TiAl₃ (titanium trialuminide) (I4/mmm), vacancy-assisted copper migration, substitutional on the Al site, paired with V_Al / optB86b-vdW on r²SCAN geometries (remark: not checked against measurements; activation energies built on it missed their lab check) / Em in the (001) plane 1.29 eV / upper bound on the 3D migration barrier 1.72 eV / E_saddle,max (solute hops) − E_min (solute–vacancy pair) 1.29 eV
Mo(110), with half a layer of O in threefold hollows (2×1), S atom (in CH3S; bonded to C, and to 3 Mo of the surface) of reacted MeSH (split into CH3S (on Mo) and H (on Mo)), coverage 0.89 per nm² / PBEsol ΔSCF on r²SCAN+rVV10 geometries (remark: not checked against measurements; other products may be lower) / core-level S 2p3/2 binding-energy shift (relative to S bonded to H and C in gaseous MeSH, after adding the adsorbate-free surface's work function) -1.90 eV
gas-phase reaction SnCl2(NH2)2 → SnCl(NH2)2 + Cl / r²SCAN-D4//PBE0-D3(BJ) / bond dissociation enthalpy, ΔH_298 356.6 kJ mol⁻¹
a-InGaZnO₄ (cooling rate 3 K/ps), O atom (bonded to 2 In and 2 Ga; 3.98 Å from the defect) at interstitial H (charge -1; as a hydroxyl; nearest metals Ga at 2.4 Å, Ga at 2.4 Å, Zn at 2.5 Å, In at 3.1 Å and In at 3.2 Å) / r²SCAN (remark: such values missed their lab check; a learned potential made the glass; metals trap two of the electrons, and in HSE06 such forms are almost never as stable as charge +1; includes a lasting rearrangement of the glass) / NQCC C_Q for ¹⁷O -2.28 MHz / electric-field-gradient (EFG) asymmetry η 0.57
bixbyite indium oxide (Ia-3), chromium dopant on an indium site, C2-symmetric In site, charge +1, 2 unpaired electrons, no free-carrier scattering, 1e20 defects/cm³ / r²SCAN + T-matrix and Boltzmann transport (remark: this method missed its lab check on dopants that give free carriers; the defect's scattering is probably a little low; leaves out scattering by the defect's spin or reorientation) / lattice contribution to the thermal conductivity at 200 K 20.9 W/(m·K) / lattice contribution to the thermal conductivity at 400 K 9.21 W/(m·K) / lattice contribution to the thermal conductivity at 600 K 6.16 W/(m·K)
MoF₆/(2×1)-O/W(110) with half a monolayer of threefold-site O, molecular adsorption, coverage 0.88 nm⁻² / rev-vdW-DF2 (remark: at best metastable, as a reacted form is lower in r2SCAN+rVV10) / shortest F-W bond length between adsorbate and surface 2.16 angstrom
hydroxylated (-111) face of monoclinic-phase HfO₂ bearing 2.3 terminal and 2.3 bridging OH groups per square nanometer, surface O atom (bonded to 2 Hf, and to Ru of the adsorbate; 0.7 Å below the adsorbate-free surface's top heavy atom) beside the adsorbed product of the step O-H* + Ru(EtCp)(dmpd) → O-Ru(EtCp)* + Hdmpd (dmpd = 2,4-dimethylpentadienyl), θ = 0.76 nm⁻² / r²SCAN ΔSCF on r²SCAN+rVV10 geometries (remark: its lab check passed, but had no case like this; the product may have lower forms) / O 1s XPS binding energy referred to the vacuum level of the surface before adsorption and calibrated to a single measured peak 534.42 eV / O 1s chemical shift referenced to the substrate's own O 1s line -0.78 eV / ΔBE_initial(O 1s) vs. substrate peak -0.61 eV / relaxation contribution to the O 1s chemical shift with respect to the substrate peak -0.17 eV
amorphous In-Ga-Zn-O (In:Ga:Zn = 4:1:1), Zn atom (neighbours O at 1.92, 2.07, 2.10 and 2.22 Å; H at 1.76 Å; nearest metal In at 2.78 Å; 1.64 Å from the defect) at an O vacancy holding one H (charge -1; as H on metal; the missing O was bonded to 3 In and 1 Zn; nearest metals Zn at 1.6 Å, In at 2.1 Å, In at 2.2 Å, In at 3.6 Å and In at 3.7 Å) / LAK on r²SCAN geometries (remark: such values missed their lab check; a learned potential made the glass; it may ionize in a larger cell; metals trap two of the electrons, and in HSE06 such forms are almost never as stable as charge +1; includes a lasting rearrangement of the glass) / ⁶⁷Zn quadrupolar coupling constant C_Q 33.1 MHz / electric-field-gradient (EFG) asymmetry η 0.30
fluorite calcium fluoride, complex formed by an oxygen dopant on a fluorine site and a fluorine monovacancy, charge 0, C2v symmetry, local vibrational mode: the highest of 3 / HSE06 at r²SCAN's lattice / ω_harm 511 1/cm
Si(111), with one Cl on each top Si atom, etch step (*Si)SiCl3 + *Si-Cl → *Si-*Si + SiCl4(g), where the two that stay were already bonded before the step (SiCl4 leaving, with a neighbour's Cl; once the site has reacted with 2 HCl), 1.15 nm² cell / HSE06-D3(BJ)//r²SCAN+rVV10 with a ωB97M-V cluster correction (remark: r2SCAN+rVV10 missed its lab check on desorption; includes the strain of a crowded layer) / reaction energy including product desorption 0.10 eV
Mg + Mn system (two neutral atoms in free space), lowest-energy state found, with respect to the isolated atoms / scalar-relativistic Hartree-Fock (remark: not checked against measurements) / interatomic potential at 1 Å 66.53 eV / interatomic potential at 1.1 Å 44.28 eV / interatomic potential at 1.2 Å 30.55 eV / interatomic potential at 1.3 Å 21.68 eV / interatomic potential at 1.4 Å 16.04 eV / interatomic potential at 1.5 Å 12.24 eV
an isolated pair of neutral Tc and Ru atoms, lowest electronic state found, spin-unrestricted / scalar-relativistic PBE0 (remark: unlike r2SCAN's) / net unpaired electron count at an internuclear distance of 0.45 Å 3